Task: estimate the rev-vdW-DF2 result for Au_ad on free-standing ML 2H-WS2.
Answer: lowest-energy charge state for a mid-gap Fermi level 0.00 e

Task: estimate the harmonic transition-state theory on optB88-vdW//rev-vdW-DF2 result for the reaction Co(CH2CHCH2)* + H* → Co* + CH3CHCH2* on Co/Si-terminated CoSi(100) (remark: the same calculation in rev-vdW-DF2 missed its lab check on barriers; the saddle is only one stage's, and another may be higher; DFT didn't follow the whole path; the saddle is mainly another motion than the bond's breaking).
Answer: log10 of the forward rate coefficient in s⁻¹ per surface site at 200 °C, for unit coverages of the reactants 2.5, log10 of the forward rate coefficient in s⁻¹ per surface site at 300 °C, for unit coverages of the reactants 4.3, log10 of the forward rate coefficient in s⁻¹ per surface site at 400 °C, for unit coverages of the reactants 5.6 and log10(k_rev/s⁻¹) at 300 °C, per site at unit coverages 8.6

Q: What does one-shot HSE06 on r2SCAN+rVV10 orbitals and geometries give for an unsupported (111) nanosheet comprising 5 cationic layers of orthorhombic Pca21-HfO2 (polar c axis, coverage of 3 HCl per 45 Å² on each face) (remark: not checked against measurements; sensitive to the arrangement of H; the k-mesh can miss a band edge)?
A: The IE (positive polar face) is 6.87 eV, the ionization energy (IE) at the face with negative polarization charge is 8.56 eV, the electron affinity of the positive polar surface is 2.89 eV, the EA of the negatively polarized surface is 4.59 eV and the calculated band gap (counting any surface states) is 4.0 eV.

Task: estimate the RPBE-D3//r2SCAN+rVV10 result for ClF3 on a-Si3N4 with 4.3 NH2 and 4.3 NH per nm² (coverage 0.86 per nm², reacted: split into FCl (unbound) and 2 × F (on Si), 2 Cl-F bonds opened) (remark: not checked against measurements; one small patch, and a learned potential made the glass; the surface is metastable, as it has a lower form; other products may be lower).
Answer: adsorption energy of the reacted state relative to the gas-phase molecule (negative if exothermic) -4.10 eV

Q: What does ωB97M(2)//PBE0-D3(BJ) give for gaseous Co(iPr-amd)2 (iPr-amd: N,N'-diisopropylacetamidinate)?
A: The energy of the doublet relative to the quartet is 22.9 kJ/mol.

Task: estimate the LAK on r2SCAN geometries result for an O atom (bonded to 3 In and 1 Ga at 1.88 to 2.44 Å) in InGaZnO4 (amorphous, low density, 5.53 g/cm³) (defect-free quenched configuration #1) (remark: such values missed their lab check; a learned potential made the glass).
Answer: ¹⁷O quadrupolar coupling constant C_Q 2.99 MHz

Q: What does transition-state theory on ωB97M-V//r2SCAN+rVV10 with a CCSD(T) cluster correction give for the etch step (*O)2(*S)SiF + HCl(g) → (*O)(*S)SiClF + *OH (HCl breaking the Si-O back bond; S in place of one of the site's O neighbours) on OH-terminated α-cristobalite SiO2(101) (4.9 single silanols/nm²) (1.63 nm² slab cell) (remark: r2SCAN+rVV10 missed its lab check on barriers)?
A: The log10 of the rate of passing over the activation barrier in s⁻¹ per available site, gas reactant at 1 Torr, 25 °C is -22.2, the log10 of the rate of passing over the activation barrier in s⁻¹ per available site, gas reactant at 1 Torr, 250 °C is -11.6, the log10 of the rate of passing over the activation barrier in s⁻¹ per available site, gas reactant at 1 Torr, 600 °C is -6.0, the log10 k (k in s⁻¹) at 25 °C, starting from the adsorbed state is -16.0 and the log10 k (k in s⁻¹) at 250 °C, starting from the adsorbed state is -4.0.

Q: What does HSE06 ΔSCF on r2SCAN+rVV10 geometries give for a Cl atom (in Cl3Hf; bonded to Hf; one of 3 alike) of the adsorbed product of the step Si-H* + HfCl4 → Si-HfCl3* + HCl on Si(111), with one H on each top Si atom (coverage 0.87 per nm²) (remark: its lab check passed, but had no case like this; the product may have lower forms)?
A: The Cl 2p3/2 XPS peak position on a binding-energy scale zeroed at the adsorbate-free surface's vacuum level and calibrated with one measured line is 204.55 eV.

Task: estimate the rev-vdW-DF2 result for acetic acid adsorbed on Ir(111), with a quarter layer of O in fcc hollows (2×2) (adsorbed as the whole molecule, 0.98 per square nanometre) (remark: not checked against measurements; at best metastable, as a reacted form is lower in r2SCAN+rVV10).
Answer: adsorption energy (negative if bound) -1.01 eV

Q: What does RPBE on r2SCAN+rVV10 geometries give for the W(110)/wz-AlN(0001)/W(110) heterostructure under short-circuit conditions (film: 6 cation layers, single domain, electrodes: BCC W strained to film, interfaces: abrupt) (remark: not checked against measurements; the film is so thin that its interfaces distort its middle)?
A: The E⊥ in the film (normal to the film plane, negative if opposing P) is 6.9 MV/cm.

Task: estimate the rev-vdW-DF2 result for SiHI3 adsorbed on Ni/Si-terminated NiSi(111).
Answer: shortest adsorbate-to-substrate I–Si bond distance 2.92 Å, maximum I-Si bond length within the adsorbate 2.56 Å and Si–H bond distance in the adsorbate 1.55 Å

Q: What does r2SCAN-D4/SMD//B3LYP-D4 give for the combined attack of HF(aq) and H3O⁺(aq) that cleaves the Si–N bond in silicon nitride modeled as the cluster SiF3-NHSiH3 (with 3 extra water molecules treated explicitly, 1 mol L⁻¹ preassembled etchant, via an associative pathway) (remark: this method missed its lab check; in ωB97M-V/SMD it lies below a neighboring minimum, so is no barrier from that side)?
A: The ΔG‡(TS2, H transfer) measured from the separated reactants at 25 °C is 12.8 kJ/mol.

Q: What does DFT (PBEsol) give for Pd2 cluster on Mo(110) (most stable cluster geometry obtained, surface reaction not included) (remark: the same calculation in r2SCAN+rVV10 missed its lab check)?
A: The island binding energy per atom with respect to well-separated adatoms (> 0 if bound) is 0.07 eV, the E_(N−1) + E1 − EN (adsorbed clusters and isolated adatom) is 0.14 eV, the energy per atom relative to the bulk metal is -0.44 eV and the average energy per atom needed to remove all atoms of the cluster from the surface to vacuum as free atoms is 4.89 eV.

Q: What does ωB97M-V//r2SCAN+rVV10 give for the reaction Al* + 3 F* + 2 Sn(acac)2(g) → Al vacancy + AlF(acac)2(g) + 2 SnF(acac)(g) at a top Al atom (originally bonded to 5 F) on AlF3 (amorphous) (1.39 nm² slab cell) (remark: r2SCAN+rVV10 missed its lab check on which materials etch; one site of one small amorphous model)?
A: The overall reaction energy, normalized per atom removed is 2.72 eV.

Q: What does RPBE//rev-vdW-DF2 give for the bond scission of adsorbed CF2O that gives CFO* and F* on cobalt (0001)?
A: The transition-state level on the energy profile, with the gas-phase reactant as zero is 0.54 eV.

Q: What does a collision-limit estimate on ωB97M-V//PBE0-D3(BJ) give for the gas-phase reaction SeH(NHMe) → SeH + NHMe (remark: not checked against measurements)?
A: The upper-bound log10 k(p→∞) at 200 °C, with k in s⁻¹ is -5.9, the upper-bound log10 k(p→∞) at 300 °C, with k in s⁻¹ is -1.8 and the upper-bound log10 k(p→∞) at 400 °C, with k in s⁻¹ is 1.1.